DFT results

crystal; case; method; remark; result
α-Al2O3 (0001) (hydroxylated, bridging OH: 15.3 nm⁻²); "C atom (in a molecule with no bond to the surface; bonded to 3 H and C; one of 3 alike) of intact adsorbed (3-aminopropyl)triethoxysilane, areal coverage of 0.73 per square nanometer"; r2SCAN ΔSCF on r2SCAN+rVV10 geometries; its lab check passed, but had no case like this; E_B(C 1s) (adsorbate-free surface E_vac = 0, calibrated to one experimental line) 290.07 eV
α-cristobalite SiO2(101) with 4.9 single silanols per nm²; "C atom (in C4H13N2OV; bonded to 3 H and N; one of 4 alike) of the adsorbed product of the step O-V(NMe2)3* + H2O → O-V(NMe2)2(OH)* + HNMe2 (earlier: V(NMe2)4 binds at O-H and loses NMe2 as HNMe2), coverage 0.61 per nm²"; r2SCAN ΔSCF on r2SCAN+rVV10 geometries; "its lab check passed, but had no case like this; the product may have lower forms"; E_B(C 1s) (adsorbate-free surface E_vac = 0, calibrated to one experimental line) 291.25 eV
amorphous HfO2 with 6.7 OH groups/nm²; "C atom (in a molecule with no bond to the surface; bonded to 2 H and 2 C; one of 2 alike) of intact adsorbed Ru(EtCp)2, areal coverage of 0.84 per square nanometer"; PBEsol ΔSCF on r2SCAN+rVV10 geometries; "its lab check passed, but had no case like this; one small patch, and a learned potential made the glass"; E_B(C 1s) (adsorbate-free surface E_vac = 0, calibrated to one experimental line) 289.66 eV
clean Cu(111) surface; "C atom (bonded to H, 2 C and Ru; one of 2 alike) of intact adsorbed tricarbonyl(1,3-cyclohexadiene)ruthenium, areal coverage of 1.14 per square nanometer"; RPBE ΔSCF on r2SCAN+rVV10 geometries; "its lab check passed, but had no case like this; partly dissociated, with a bond stretched by over 18%; at best metastable, as a reacted form is lower"; BE(C 1s) relative to the Fermi edge with single-line experimental calibration 284.23 eV
bare Ru(0001); "C atom (bonded to 3 H and C; one of 8 alike) of intact adsorbed Hf(NEt2)4, coverage 0.63 per nm²"; RPBE ΔSCF on r2SCAN+rVV10 geometries; its lab check passed, but had no case like this; BE(C 1s) relative to the Fermi edge with single-line experimental calibration 284.67 eV
NH2/H-terminated Si(100)-(2×1) (one of each per dimer, all NH2 on the same side of the dimer row); "C atom (bonded to 3 H and Al; one of 3 alike) of intact adsorbed AlMe3, areal coverage of 0.85 per square nanometer"; PBEsol ΔSCF on r2SCAN+rVV10 geometries; its lab check passed, but had no case like this; E_B(C 1s) (adsorbate-free surface E_vac = 0, calibrated to one experimental line) 287.12 eV
clean W(110) surface; C atom (bonded to 3 C, and to W of the surface) of intact adsorbed (2,4-dimethylpentadienyl)(ethylcyclopentadienyl)ruthenium, areal coverage of 0.88 per square nanometer; RPBE ΔSCF on r2SCAN+rVV10 geometries; "its lab check passed, but had no case like this; partly dissociated, with a bond stretched by over 18%"; BE(C 1s) relative to the Fermi edge with single-line experimental calibration 284.15 eV